Calculated properties

brunogeierite (iron orthogermanate) / a search for hops corrected in HSE06 (with a learned potential, which alone relaxed some or all structures) / hydrogen interstitial migration energy along the most favorable pathway (HSE06): 0.159 eV
magnesite (MgCO3) (R-3c) / HSE06 (on a learned potential's structures, which DFT didn't relax again where its forces were small, with any size correction from that potential's own relaxations, and in HSE06's lattice) / hydrogen interstitial migration energy along the most favorable pathway (HSE06): 0.682 eV
orthorhombic Mg1 O4 Sn1 Zn1 (Imma, orthorhombic), ion: H, by: interstitial, directions: 1 / a search for hops corrected in HSE06 (with a learned potential, which alone relaxed some or all structures) / hydrogen interstitial migration energy along the most favorable pathway (HSE06): 0.25 eV
trigonal Al1 Ge1 O3 (P-31m, trigonal) / a search for hops corrected in HSE06 (with a learned potential, which alone relaxed some or all structures) / hydrogen interstitial migration energy along the most favorable pathway (HSE06): 0.828 eV
monoclinic zinc tungstate / a search for hops corrected in HSE06 (with a learned potential, which alone relaxed some or all structures) / hydrogen interstitial migration energy along the most favorable pathway (HSE06): 0.862 eV
SrAl12O19 (P63/mmc) / a search for hops corrected in HSE06 (with a learned potential, which alone relaxed some or all structures) / hydrogen interstitial migration energy along the most favorable pathway (HSE06): 0.646 eV
HoGaO3 (Pnma) / a search for hops corrected in HSE06 (with a learned potential, which alone relaxed some or all structures) / hydrogen interstitial migration energy along the most favorable pathway (HSE06): 0.591 eV
cubic Nd2Si2O7 (neodymium disilicate) (Fd-3m, cubic) / a search for hops corrected in HSE06 (with a learned potential, which alone relaxed some or all structures) / hydrogen interstitial migration energy along the most favorable pathway (HSE06): 0.864 eV